DFT results

transition-state theory on r2SCAN+rVV10 (no better than guessing on published processes) run on Si0.5Ge0.5(100)-(2×1), with one H on each dimer atom versus amorphous SiO2 with 4.1 OH per nm², initial uptake of SiH4 with no inhibitor, at 10 Pa precursor (remark: this method missed its lab check on sticking probabilities; first steps on ideal surfaces, not a film's selectivity; one patch of a glass that a learned potential made; the slab has a lower form; this approach missed its lab check on selectivity) finished: log10 of the uptake rate on H-terminated SiGe over that on SiO2 (400 °C) = -4.6, log10 of the uptake rate on H-terminated SiGe over that on SiO2 (500 °C) = -3.8, log10 of the uptake rate on H-terminated SiGe over that on SiO2 (600 °C) = -3.1